Simulation summary

According to r²SCAN, Ba2SrNBi (#123) has a lattice parameter a of 5.534 Å, a cell length c of 5.283 Å, a density ρ of 6.008 g/cm³ and a mean NN distance of 2.928 Å.

According to SevenNet-0 (machine-learned potential), VCrBa2SO5 (#107) (on the lattice of Ba2CrNbSO5) (remark: without LO-TO splitting) has a highest Γ-point phonon frequency of 586 cm⁻¹.